DFT results

- 4H-SiC, Mn incorporated on the Si sublattice (Mn$_\text{Si}$), lowest-energy structure taken separately for each charge: HSE06 (remark: not checked against measurements) algebraically smallest eigenvalue of P$_{ij}$, the elastic dipole tensor, in the 0 charge state (positive if the crystal expands) 1.9 eV, median of the three elastic dipole tensor eigenvalues for the defect with charge 0 (positive when the crystal tends to expand) 1.9 eV, largest eigenvalue of the defect force-dipole tensor at charge 0 (positive when the defect expands the lattice) 10.2 eV
- α-Al$_{2}$O$_{3}$, vacancy–C complex (V$_\text{O}$–C$_\text{O}$), most stable configuration on the diffusion path: PBEsol (remark: a rival form or path lies close; not checked against measurements) lowest principal value of the elastic dipole tensor for q = -2, E$_{F}$ = E$_{VBM}$ (positive = expansive) 5.0 eV, second-largest principal value of the elastic dipole tensor P$_{ij}$ at q = -2 with the Fermi level at the valence band edge (positive sign for expansion) 19.8 eV, elastic dipole tensor, max. principal value (q = -2, E$_{F}$ at VBM, > 0 for expansion) 22.4 eV
- Hf1 O4 Zr1 (Pc), H–vacancy complex (H$_\text{i}$–V$_\text{O}$), alloy with ordered site occupancies, energetically preferred defect structure taken separately for each charge: DD-r²SCAN (remark: the supercell may bias an open shell's anisotropy; not checked against measurements) lowest principal value of the elastic dipole tensor for q = -2, E$_{F}$ = E$_{VBM}$ (positive = expansive) -4.0 eV, second-largest principal value of the elastic dipole tensor P$_{ij}$ at q = -2 with the Fermi level at the valence band edge (positive sign for expansion) 2.5 eV, elastic dipole tensor, max. principal value (q = -2, E$_{F}$ at VBM, > 0 for expansion) 12.1 eV
- wurtzite GaN, F–P complex (F$_\text{i}$–P$_\text{N}$), lowest-energy structure taken separately for each charge: r2SCAN (remark: not checked against measurements) lowest principal value of the elastic dipole tensor for q = -1, E$_{F}$ = E$_{VBM}$ (positive = expansive) 24.8 eV, second-largest principal value of the elastic dipole tensor P$_{ij}$ at q = -1 with the Fermi level at the valence band edge (positive sign for expansion) 26.7 eV, elastic dipole tensor, max. principal value (q = -1, E$_{F}$ at VBM, > 0 for expansion) 30.7 eV
- m-HfO$_{2}$, Cu–C complex (Cu$_\text{i}$–C$_\text{O}$), lowest-energy structure taken separately for each charge: r2SCAN (remark: the supercell may bias an open shell's anisotropy; not checked against measurements) algebraically smallest eigenvalue of P$_{ij}$, the elastic dipole tensor, in the 0 charge state (positive if the crystal expands) 10.1 eV, median of the three elastic dipole tensor eigenvalues for the defect with charge 0 (positive when the crystal tends to expand) 11.9 eV, largest eigenvalue of the defect force-dipole tensor at charge 0 (positive when the defect expands the lattice) 20.4 eV
- wurtzite AlN (P6$_{3}$mc), Pt incorporated on the Al sublattice (Pt$_\text{Al}$), lowest-energy structure taken separately for each charge: HSE06 (remark: not checked against measurements) lowest principal value of the elastic dipole tensor for q = -1, E$_{F}$ = E$_{VBM}$ (positive = expansive) 5.2 eV, second-largest principal value of the elastic dipole tensor P$_{ij}$ at q = -1 with the Fermi level at the valence band edge (positive sign for expansion) 12.9 eV, elastic dipole tensor, max. principal value (q = -1, E$_{F}$ at VBM, > 0 for expansion) 18.1 eV
- β-Ga$_{2}$O$_{3}$ (C2/m), Ni interstitial defect (Ni$_\text{i}$), most stable configuration on the diffusion path: PBEsol (remark: a rival form or path lies close; the supercell may bias an open shell's anisotropy; not checked against measurements) lowest principal value of the elastic dipole tensor for q = +2, E$_{F}$ = E$_{VBM}$ (positive = expansive) 10.6 eV, second-largest principal value of the elastic dipole tensor P$_{ij}$ at q = +2 with the Fermi level at the valence band edge (positive sign for expansion) 17.1 eV, elastic dipole tensor, max. principal value (q = +2, E$_{F}$ at VBM, > 0 for expansion) 17.8 eV
- alpha-quartz SiO$_{2}$, vacancy–F complex (V$_\text{O}$–F$_\text{O}$), lowest-energy structure taken separately for each charge: HSE06 (remark: not checked against measurements) lowest principal value of the elastic dipole tensor for q = -1, E$_{F}$ = E$_{VBM}$ (positive = expansive) -10.3 eV, second-largest principal value of the elastic dipole tensor P$_{ij}$ at q = -1 with the Fermi level at the valence band edge (positive sign for expansion) -3.8 eV, elastic dipole tensor, max. principal value (q = -1, E$_{F}$ at VBM, > 0 for expansion) 1.9 eV
- Si-I, C–B complex (C$_\text{i}$–B$_\text{Si}$), lowest-energy structure taken separately for each charge: DD-r²SCAN lowest principal value of the elastic dipole tensor for q = -1, E$_{F}$ = E$_{VBM}$ (positive = expansive) -10.0 eV, second-largest principal value of the elastic dipole tensor P$_{ij}$ at q = -1 with the Fermi level at the valence band edge (positive sign for expansion) -5.4 eV, elastic dipole tensor, max. principal value (q = -1, E$_{F}$ at VBM, > 0 for expansion) 8.3 eV
- β-Si$_{3}$N$_{4}$, P–O complex (P$_\text{Si}$–O$_\text{N}$), lowest-energy structure taken separately for each charge: HSE06 (remark: not checked against measurements) algebraically smallest eigenvalue of P$_{ij}$, the elastic dipole tensor, in the 0 charge state (positive if the crystal expands) -8.1 eV, median of the three elastic dipole tensor eigenvalues for the defect with charge 0 (positive when the crystal tends to expand) 0.6 eV, largest eigenvalue of the defect force-dipole tensor at charge 0 (positive when the defect expands the lattice) 7.2 eV
- Ga1 In1 O4 Zn1 (P2/m), Li incorporated on the Zn sublattice (Li$_\text{Zn}$), cations ordered, energetically most favourable configuration at each charge: HSE06 (remark: the supercell may bias an open shell's anisotropy; not checked against measurements) lowest principal value of the elastic dipole tensor for q = +1, E$_{F}$ = E$_{VBM}$ (positive = expansive) -0.2 eV, second-largest principal value of the elastic dipole tensor P$_{ij}$ at q = +1 with the Fermi level at the valence band edge (positive sign for expansion) 2.0 eV, elastic dipole tensor, max. principal value (q = +1, E$_{F}$ at VBM, > 0 for expansion) 4.9 eV
- wurtzite ZnO, Ga incorporated on the Zn sublattice (Ga$_\text{Zn}$), lowest-energy structure taken separately for each charge: DD-r²SCAN (remark: not checked against measurements) lowest principal value of the elastic dipole tensor for q = +1, E$_{F}$ = E$_{VBM}$ (positive = expansive) 0.2 eV, second-largest principal value of the elastic dipole tensor P$_{ij}$ at q = +1 with the Fermi level at the valence band edge (positive sign for expansion) 1.2 eV, elastic dipole tensor, max. principal value (q = +1, E$_{F}$ at VBM, > 0 for expansion) 1.2 eV